First-principles data

With MACE-MPA-0 (machine-learned potential), we obtain for ordered Mg0.4Zn0.6S0.2Se0.8 (R3m) a bulk elastic modulus of 54 GPa. Calculations on the Nb-Ru-Al compound NbRu4Al3 (P4/mmm) with PBEsol yield a bulk elastic modulus of 234 GPa.